DFT results

Task: estimate the r2SCAN+rVV10 result for the removal of one surface atom as AuF2(g) on F-covered Au(100) at a coverage of 23.8 F atoms/nm², starting from the clean surface (1.34 nm² cell) (remark: not checked against measurements; a rebuilt layer, which a real surface needn't reach; an upper bound).
Answer: removal energy (at the easiest site found, with any ligands taken from the surface) 2.54 eV

Task: estimate the RPBE//r2SCAN+rVV10 result for the removal of one surface atom as NH3(g) on GaN(10-10) + 18.3 H/nm² (adsorbed on the bare surface) (0.99 nm² cell) (remark: not checked against measurements; a rebuilt layer, which a real surface needn't reach; an upper bound).
Answer: removal energy (at the easiest site found, with any ligands taken from the surface) 1.39 eV

Task: estimate the r2SCAN+rVV10 result for the removal of one surface atom as AlCl3(g) on otherwise bare amorphous Al2O3 slab carrying 5.4 adsorbed HCl per nm² (1.11 nm² cell) (remark: not checked against measurements; a rebuilt layer, which a real surface needn't reach; an upper bound; one patch of a glass that a learned potential made).
Answer: removal energy (at the easiest site found, with any ligands taken from the surface) 3.99 eV

Task: estimate the RPBE//r2SCAN+rVV10 result for the removal of one surface atom as GeF(g) on H-terminated Ge(111) (one H per top Ge atom) with 0.8 H per nm² replaced by F (1.25 nm² cell) (remark: not checked against measurements; an upper bound).
Answer: removal energy (at the easiest site found, with any ligands taken from the surface) 3.46 eV

Q: What does rev-vdW-DF2//r2SCAN+rVV10 give for the removal of one surface atom as CBr4(g) on H-passivated 4H-SiC(0001), one H per surface Si, after H→Br exchange of 9.2 atoms per nm² (0.98 nm² cell) (remark: not checked against measurements; a rebuilt layer, which a real surface needn't reach; an upper bound; on the hexagonally stacked one of this polytype's two terraces)?
A: The removal energy (at the easiest site found, with any ligands taken from the surface) is 8.90 eV.

Q: What does HSE06//r2SCAN+rVV10 give for the removal of one surface atom as GeCl4(g) on initially bare Si0.5Ge0.5(100), with buckled dimers (p(2×2)), after adsorbing 3.3 Cl per nm² (1.23 nm² cell) (remark: not checked against measurements; an upper bound; one random arrangement of the alloy)?
A: The removal energy (at the easiest site found, with any ligands taken from the surface) is 6.28 eV.

Q: What does rev-vdW-DF2//r2SCAN+rVV10 give for the removal of one surface atom as SiI2(g) on Si(110), with one H on each top Si atom, after replacing 9.6 H per nm² by I (1.25 nm² cell) (remark: not checked against measurements; a rebuilt layer, which a real surface needn't reach; an upper bound)?
A: The removal energy (at the easiest site found, with any ligands taken from the surface) is 2.57 eV.

Q: What does HSE06//r2SCAN+rVV10 give for the removal of one surface atom as CF2(g) on diamond(100)-(2×1), with one H on each dimer atom, after replacing 7.9 H per nm² by F (1.01 nm² cell) (remark: not checked against measurements; an upper bound)?
A: The removal energy (at the easiest site found, with any ligands taken from the surface) is 8.53 eV.